First-principles data

According to r2SCAN meta-GGA, 6H-BaTiHO$_2$ (non-spin-polarized) has a formation energy from the elements of -2.46 eV/atom. According to r2SCAN+rVV10, Sc$_2$O$_2$(SeO$_3$) (P2$_1$/c, no. 14) (non-spin-polarized) has a formation energy from the elements of -2.68 eV/atom. At the r2SCAN meta-GGA level, B20 CoGe (P2$_1$3, no. 198) shows a formation energy from the elements of -0.02 eV/atom. At the r2SCAN meta-GGA level, CuIn$_2$GeO$_6$ (C2/c, no. 15) shows a formation energy from the elements of -1.61 eV/atom. According to r2SCAN meta-GGA, BaCoTe3 (Pnma, no. 62) has a formation energy from the elements of -0.79 eV/atom. At the r2SCAN+rVV10 level, P$_4$S$_{10}$ (P-1, no. 2) shows a formation energy from the elements of -0.21 eV/atom. Experiment gives it a formation enthalpy of -364 kJ/mol (298 K). According to r2SCAN+rVV10, K2NiC25N(PF6)F4 (P1) has a formation energy from the elements of -0.92 eV/atom. According to r2SCAN+rVV10, ScAs$_3$Se$_6$ (P-1, no. 2) has a formation energy from the elements of -0.58 eV/atom. At the r2SCAN+rVV10 level, ZnIn$_2$SnSb$_4$ (Pc, no. 7) shows a formation energy from the elements of -0.13 eV/atom. According to r2SCAN meta-GGA, Cu$_2$HfO$_4$ (P-1, no. 2) has a formation energy from the elements of -2.03 eV/atom. According to r2SCAN+rVV10, AcSbS3 (Pna21) has a formation energy from the elements of -1.42 eV/atom. At the r2SCAN meta-GGA level, MnFe5B3 (P4/mbm) shows a formation energy from the elements of -0.24 eV/atom. According to r2SCAN+rVV10, BiI$_2$F (P-3m1, no. 164) has a formation energy from the elements of -1.04 eV/atom. At the r2SCAN meta-GGA level, WSi$_2$B$_2$ (Aea2, no. 41) shows a formation energy from the elements of 0.12 eV/atom. At the r2SCAN meta-GGA level, ScZr$_3$N$_5$ (P-1, no. 2) shows a formation energy from the elements of -1.82 eV/atom. According to r2SCAN+rVV10, Cu2Hg2SnO5 (C2/c) has a formation energy from the elements of -0.80 eV/atom. According to r2SCAN meta-GGA, LaFe$_2$GeC (Cmcm, no. 63) has a formation energy from the elements of -0.27 eV/atom. At the r2SCAN meta-GGA level, FeAl$_2$ (Fd-3m, no. 227) shows a formation energy from the elements of -0.18 eV/atom. In experiments on FeAl2 (P-1), the formation enthalpy is -81.46 kJ/mol, or -0.2814 eV/atom (298 K). According to r2SCAN+rVV10, Al$_2$HfSe$_5$ (Pnma, no. 62) has a formation energy from the elements of -1.15 eV/atom. At the r2SCAN meta-GGA level, W$_4$H$_3$ (I-43d, no. 220) shows a formation energy from the elements of 0.39 eV/atom. At the r2SCAN meta-GGA level, MgTi3O6 (R3) (no spin) shows a formation energy from the elements of -3.17 eV/atom. According to r2SCAN+rVV10, BiNiO2F (Cm) has a formation energy from the elements of -1.61 eV/atom. At the r2SCAN meta-GGA level, YRhB$_2$O$_6$ (P2$_1$/c, no. 14) shows a formation energy from the elements of -2.51 eV/atom. At the r2SCAN+rVV10 level, Hg$_2$TeI$_2$ (I-42d, no. 122) shows a formation energy from the elements of -0.18 eV/atom. At the r2SCAN meta-GGA level, LiMgHf$_2$Ir$_2$AlSn (R3m, no. 160) shows a formation energy from the elements of -0.77 eV/atom. At the r2SCAN+U level, Y$_4$Co$_3$TiO$_{14}$ (R-3m, no. 166) shows a formation energy from the elements of -2.65 eV/atom. According to r2SCAN meta-GGA, Cr$_2$MnGe (P4/mmm, no. 123) has a formation energy from the elements of -0.03 eV/atom. At the r2SCAN+rVV10 level, FeHfZrS$_5$ (P2/c, no. 13) shows a formation energy from the elements of -1.48 eV/atom. At the r2SCAN+U level, NiTeO$_4$ (I4$_1$md, no. 109) shows a formation energy from the elements of -1.19 eV/atom. At the r2SCAN meta-GGA level, Ba2HfNb4O9 (P4/mmm) shows a formation energy from the elements of -2.97 eV/atom. At the r2SCAN+rVV10 level, Ti$_2$SnO$_5$ (P-1, no. 2) shows a formation energy from the elements of -2.86 eV/atom. According to r2SCAN+rVV10, Mn$_5$AgAs$_2$ (Amm2, no. 38) has a formation energy from the elements of -0.21 eV/atom.